1. ordered ZnTe$_{0.5}$Se$_{0.5}$ (space group I-42d): r²SCAN+rVV10 mean linear thermal expansion (100 K) 4.1 ppm/K, mean linear thermal expansion (200 K) 6.9 ppm/K, mean linear thermal expansion (300 K) 7.6 ppm/K, mean linear thermal expansion (400 K) 7.9 ppm/K, mean linear thermal expansion (500 K) 8.0 ppm/K, mean linear thermal expansion (700 K) 8.2 ppm/K